- α-quartz SiO2 (P3221), C on Si's site next to S on O's site, charge -1, spin 1/2, about C1 symmetry, nucleus: Si with 4 O at 1.61 to 1.63 Å, 2.62 Å from the atom with the most spin: r2SCAN on HSE06 geometries (remark: a lower, rearranged state exists) net spin on the atom (in its Voronoi cell) 0.005 electrons
- H:In0.5Ga0.5P(001)-2×2, reaction SiH4(g) + H* → SiH3* + H2(g) (exchange with a surface group; the molecule's H atom bonds to the surface group's H atom, and the rest of the molecule stays on the surface) at a surface P atom, one H per dimer, 1.28 nm² cell: HSE06-D3(BJ)//r2SCAN+rVV10 (remark: not checked against measurements; one random arrangement of the alloy) reaction energy (from the separated reactants to the separated products) -0.27 eV, reaction energy (from the separated reactants to the separated products, at the best site found) -0.42 eV, reaction energy (from the separated reactants to the adsorbed products, before desorption) -0.33 eV, desorption energy of the gaseous product 0.06 eV
- Si, nearest-neighbor Si_i–Sb_Si pair, N↑ − N↓ equivalent to 0 μB at q = +3 and 1 μB at q = +2, higher-lying local minimum at q = +2: r2SCAN meta-GGA (remark: the pair isn't bound at some charges; this method missed its lab check) transition level above valence band (+3/+2) 0.03 eV, transition level below conduction band (+3/+2) 0.75 eV
- rock salt AlN with C on 2.08% of the anion sites and O on 2.08% of the anion sites, stress-free, Al48CN46O cell: HSE06 on r2SCAN+rVV10 geometries (remark: not checked against measurements) highest filled level relative to the wurtzite phase's (aligned at the anions) 0.60 eV, lowest empty level relative to the wurtzite phase's (aligned at the anions) 1.33 eV
- alpha-Al2O3 (R-3c), S_O defect, charge +1, spin 1/2, about C2 symmetry, nucleus: S with 4 Al at 2.13 to 2.28 Å, part of the defect and with the most spin: DD-PBE0 on HSE06 geometries (remark: this charge is never the stable one) quadrupole coupling eQVzz/h of ³³S -42.4 MHz, net spin on the atom (in its Voronoi cell) 0.659 electrons
- isolated C atom adsorbed on the basal plane of single-layer 1T-HfS2: r2SCAN+rVV10 (remark: the adatom is metastable, as it's lower once it enters or rearranges the surface) distance to the nearest S atom (at its lowest site) 1.77 Å, height above the clean surface's outermost atom (at its lowest site) -0.18 Å, Bader charge (at its lowest site) -0.88 e, magnitude of its Hirshfeld spin moment (at its lowest site) 0.00 μB
- 4H-CSi, Al_C defect, hexagonal C site, spin moment 2 μB in charge state +1 and 1 μB in charge state 0: DD-r2SCAN (remark: the same atoms are lower as another defect; the spin is unsure) transition level above valence band (+1/0) 1.48 eV, transition level below conduction band (+1/0) 2.02 eV
- gas-phase dissociative electron attachment e⁻ + MgCp(iPr) → MgCp + iPr⁻: PBE0-D3(BJ)//ωB97X-D3(BJ) (remark: not checked against measurements) thermochemical threshold energy at 0 K 2.43 eV
- the transition state of the gas-phase abstraction W(CH3)6 + CH3 → W(CH2)(CH3)5 + CH4, doublet path: ωB97X-D3(BJ) magnitude of the imaginary frequency 1543 cm-1, total Hirshfeld charge on the first reactant's atoms -0.02 e, net spin population on the first reactant's atoms 0.46
- the reaction CC(CF3)O* → CF3CO* + C* on Ir(100): rev-vdW-DF2 (remark: not checked against measurements) reaction energy (each species adsorbed separately) -0.89 eV
- hexagonal La2O3, Sb_La defect, charge -1, spin 1/2, about Cs symmetry, nucleus: O with 1 Sb at 2.16 Å and 3 La at 2.34 to 2.48 Å, 2.16 Å from the atom with the most spin, mean of 2 alike: r2SCAN on HSE06 geometries (remark: this charge is never the stable one) quadrupole coupling eQVzz/h of ¹⁷O -2.56 MHz, net spin on the atom (in its Voronoi cell) 0.091 electrons
- N substituting for O near the a-SiO2/a-InGaZnO4 interface, z = 5.5 Å into a-SiO2 (z = 0 at interface 1), bonding neighbors: 2 Si: HSE06 hybrid DFT (remark: one site in one model; includes a wider rearrangement of the stack; not converged with the cell's size; an unsure charge correction; this method missed its lab check) transition level above valence band of amorphous SiO2 (+3/+2) 1.84 eV, transition level below conduction band of amorphous SiO2 (+3/+2) 5.63 eV
- t-phase ZrO2 (P42/nmc) anion-doped with Se on 1.56% of the anion sublattice, Zr32O63Se cell at its equilibrium lattice parameters: HSE06 on r2SCAN+rVV10 geometries (remark: the same calculation in r2SCAN+rVV10 missed its lab check) energy relative to the polar Pca21 phase 35.5 meV per formula unit
- AsGa, Cr_Ga defect, ground-state structure at each charge state q: HSE06 hybrid DFT transition level above the valence band top at a hydrostatic volume change of -1.5% (0/-1) 0.606 eV, transition level above the valence band top at a hydrostatic volume change of +1.5% (0/-1) 0.570 eV, transition level above the valence band top at -2% biaxial strain in the (001) plane in the most favourable orientation (0/-1) 0.584 eV, transition level above the valence band top at +2% biaxial strain in the (001) plane in the most favourable orientation (0/-1) 0.376 eV, transition level above the valence band top at -1% strain under uniaxial stress along [110] in the most favourable orientation (0/-1) 0.533 eV, transition level above the valence band top at +1% strain under uniaxial stress along [110] in the most favourable orientation (0/-1) 0.569 eV
- chlorinated monoclinic HfO2(-111), with 9.2 Cl per nm², reaction Hf* + 4 Cl* + 4 CH3SH(g) → Hf vacancy + Hf(SCH3)4(g) + 4 HCl(g) at a top Hf atom (originally bonded to 4 O and 3 Cl), 1.31 nm² cell: rev-vdW-DF2//r2SCAN+rVV10 (remark: r2SCAN+rVV10 missed its lab check on which materials etch; includes the strain of a crowded layer; may include a rearrangement of the surface) overall reaction energy per atom removed 3.53 eV
- AlN (P6_3mc), O interstitial at a threading edge dislocation, Burgers vector 1/3⟨11-20⟩, line along [0001], glide plane (1-100), core structure: 4 ring, one defect per 10.0 Å of line: r2SCAN meta-GGA (remark: not checked against measurements) transition level above the bulk valence band (+1/0, at the core) 1.70 eV, transition level above the bulk valence band (0/-1, at the core) 1.77 eV, transition level above the bulk valence band (+2/0, in the bulk) 1.23 eV, transition level above the bulk valence band (0/-2, in the bulk) 2.70 eV
- polar orthorhombic (Pca21) Hf0.5Zr0.5O2 with Ba on 3.12% of the cation sites and compensating vacancies on 1.56% of the O sites, clamped to the polar phase's (001) plane at -3% biaxial strain, in its own lowest orientation, one quasi-random Zr16Hf15BaO63 cell: DFT-LDA (remark: not checked against measurements) shortest edge of the pseudocubic cell 4.849 Å, middle edge of the pseudocubic cell 5.061 Å, longest edge of the pseudocubic cell 5.274 Å
- Ga2O3 in the amorphous state, O atom (neighbours Ga at 1.86 Å (which has 4 O), Ga at 1.89 Å (5 O), Ga at 1.92 Å (4 O)), defect-free quenched configuration #7, spectral broadening 1 eV, measured ZnO peak used as the energy calibration standard: r2SCAN with a full core hole (remark: not checked against measurements; a learned potential made the glass) peak cross-section of the O K-edge absorption (1st of 2 peaks) 1.21 Mb, peak cross-section of the O K-edge absorption (2nd of 2 peaks) 0.62 Mb
- Li2Sn5 (P4/mbm), r²SCAN geometry: r2SCAN+SOC + Boltzmann transport with a constant mean free path (remark: the same calculation in r2SCAN missed its lab check) apparent carrier density from the size of the mean Hall coefficient at 295 K 16.4 ×10²² cm⁻³, Hall mobility at 295 K per nm of mean free path 0.340 cm²/(V s)
- the reaction ZrHCpCl2* → ZrCpCl2* + H* on Al-terminated D023-ZrAl3(110): rev-vdW-DF2 Zr-H distance in the transition state (breaking bond) 2.73 Å, magnitude of the transition state's imaginary frequency (rigid slab) 358 cm-1, net Bader charge on the adsorbate in the transition state -1.28 e, zero-point correction to the forward barrier -0.08 eV
- removal of CO from gaseous Co(CF3)(CO)4 to leave Co(CF3)(CO)3: PBE0-D3(BJ)//ωB97X-D3(BJ) (remark: not checked against measurements; a ground state's spin is unsure) bond dissociation energy at 0 K 1.36 eV
- gaseous SnH2(OH)2, name: dihydridodihydroxotin: binary-encounter-Bethe (BEB) theory on G0W0 levels//ωB97X-D3(BJ) (remark: not checked against measurements) total electron-impact ionization cross section at 12 eV 0.0764 Å², total electron-impact ionization cross section at 15 eV 0.959 Å², total electron-impact ionization cross section at 20 eV 2.84 Å², total electron-impact ionization cross section at 30 eV 5.54 Å², total electron-impact ionization cross section at 50 eV 7.84 Å², total electron-impact ionization cross section at 70 eV 8.43 Å²
- AlMo3 (Pm-3n), boron interstitial migration: PBEsol on rescaled r2SCAN geometries (remark: not checked against measurements) migration barrier for diffusion in three dimensions (without zero-point energy) 0.58 eV, migration barrier for diffusion in three dimensions (with zero-point energy from r2SCAN) 0.54 eV
- Cu (Fm-3m), ordered alloy with Nb on 1 of 16 Cu sites, neutral Cu15Nb cell of symmetry Im-3m, in tension along [110], other stresses relaxed: r2SCAN meta-GGA distance between the Cu-Cu neighbours that the load stretches most (at 0% tensile strain) 2.522 Å, distance between the Cu-Cu neighbours that the load stretches most (at 1% tensile strain) 2.554 Å, distance between the Cu-Cu neighbours that the load stretches most (at 2.5% tensile strain) 2.601 Å, distance between the Cu-Cu neighbours that the load stretches most (at 5% tensile strain) 2.684 Å, distance between the Cu-Cu neighbours that the load stretches most (at 6.2% tensile strain) 2.727 Å, distance between the Cu-Cu neighbours that the load stretches most (at 7.5% tensile strain) 2.768 Å
- amorphous In-Ga-Zn oxide (In:Ga:Zn = 2:1:2), O atom (bonded to 3 In; 3.00 Å from the defect) at an O vacancy holding one H (charge +1; as H on metal; the missing O was bonded to 2 In and 1 Ga; nearest metals In at 2.0 Å, Ga at 2.0 Å, In at 2.1 Å, Ga at 3.2 Å and Zn at 3.6 Å): LAK on r2SCAN geometries (remark: such values missed their lab check; a learned potential made the glass; includes a lasting rearrangement of the glass) quadrupole coupling C_Q of ¹⁷O 3.57 MHz
- layered hexagonal (held flat) AlN with Hf on 2.08% of the cation sites and C on 2.08% of the anion sites, stress-free, one quasi-random Al47HfCN47 cell: r2SCAN meta-GGA (remark: not checked against measurements) lattice constant a 3.304 Å, lattice constant c 4.167 Å
- ordered ZnSe0.25S0.75 (P-43m), F_S defect, chemically ordered alloy: r2SCAN meta-GGA distance from the F atom to its nearest neighbour, Zn (charge +1) 2.01 Å, displacement of the F atom from the lattice site (charge +1) 0.63 Å
- CHf (Fm-3m), nickel interstitial migration: RPBE on r2SCAN geometries (remark: not checked against measurements) migration barrier (in all three dimensions) 1.15 eV, solution energy at the highest saddle (against bulk Ni) 6.06 eV
- a-Ga-Zn-O (cation ratio Ga:Zn = 1:1), O atom (bonded to 1 Ga and 3 Zn; 3.90 Å from the defect) at interstitial H (charge -1; as H on metal; nearest metals Ga at 1.6 Å, Zn at 2.2 Å, Ga at 2.5 Å, Zn at 2.9 Å and Zn at 3.0 Å): r2SCAN meta-GGA (remark: such values missed their lab check; a learned potential made the glass; usually not the lowest form at this charge) quadrupole coupling C_Q of ¹⁷O 2.60 MHz, field-gradient asymmetry η 0.17
- gas-phase dissociative ionization e⁻ + Sc(NEtMe)2(OH) → Sc(NEtMe)2⁺ (rearranged) + OH + 2 e⁻: PBE0-D3(BJ)//ωB97X-D3(BJ) (remark: not checked against measurements) thermochemical threshold energy at 0 K 10.18 eV
- amorphous In-Ga-Zn oxide (In:Ga:Zn = 3:1:1), O atom (neighbours In at 2.11 Å (which has 5 O), In at 2.16 Å (5 O), In at 2.26 Å (5 O), In at 2.52 Å (6 O)), defect-free, quenched sample 8, 1 eV broadening, energy scale calibrated to ZnO's measured peak: LAK with a full core hole on r2SCAN geometries (remark: not checked against measurements; a learned potential made the glass) peak cross-section of the O K-edge absorption (1st of 4 peaks) 1.04 Mb, peak cross-section of the O K-edge absorption (2nd of 4 peaks) 0.53 Mb, peak cross-section of the O K-edge absorption (3rd of 4 peaks) 0.79 Mb, peak cross-section of the O K-edge absorption (4th of 4 peaks) 0.35 Mb
- initially bare Rh(100), after adsorbing 3.5 H per nm², 1.15 nm² cell: r2SCAN+rVV10 (remark: its electronic state is in doubt) mean Bader charge (added H bonded to 2 Rh) -0.16 e, mean H-Rh bond length (added H bonded to 2 Rh) 1.752 Å